Calculated properties

A two-dimensional crystal of Bi<sub>2</sub>GaS<sub>6</sub>Sb was studied in DFT-PBE (remark: doubtful: it includes the strain energy of another functional's geometry), where its E<sub>mix</sub> (reference: BiSbS<sub>3</sub> and BiGaS<sub>3</sub> sheets of the same type) equals 20.19 meV atom⁻¹.